DFT-r2SCAN run on Ba₄Bi₃FeO₁₂ [No. 229], neutral oxygen monovacancy (next to 2 Bi), 40-atom cell finished: DOS near EF (about ±0.4 eV) = 0.083 states/eV per atom, largest local magnetic moment (spin contribution) = 3.773 μ_B
DFT-r2SCAN run on CoMnNi₈Pd₂ [No. 2] finished: DOS near EF (about ±0.4 eV) = 0.898 states/eV per atom, DOS spin polarization near EF = -66.19 %, largest local magnetic moment (spin contribution) = 3.692 μ_B
DFT-HSE06 run on GeNiPd [No. 129], substitutional magnesium impurity at the palladium site, 1 in 8 finished: DOS near EF (about ±0.4 eV) = 0.305 states/eV per atom
DFT-HSE06 run on Al₅Mn₂Sc [No. 139], neutral scandium monovacancy, 32-atom cell finished: DOS near EF (about ±0.4 eV) = 0.328 states/eV per atom, DOS spin polarization near EF = -19.44 %, total spin moment ms of the cell = 27.36 μ_B, largest local magnetic moment (spin contribution) = 3.738 μ_B
OFR2 run on Ba3Mg4Au4 [Immm] finished: DOS near EF (about ±0.4 eV) = 0.558 states/eV per atom
DFT (LDA) run on Al₂GaIr₂PdTa₃ [No. 38] finished: DOS near EF (about ±0.4 eV) = 0.510 states/eV per atom
HSE12s run on CoGa₅Sr [No. 123], substitutional lanthanum impurity at the strontium site, 1 in 4 finished: DOS near EF (about ±0.4 eV) = 0.304 states/eV per atom
DFT-r2SCAN run on Ag₃InLa₂Zn₄ [No. 115], neutral silver monovacancy (4-fold site), 30-atom cell finished: DOS near EF (about ±0.4 eV) = 0.658 states/eV per atom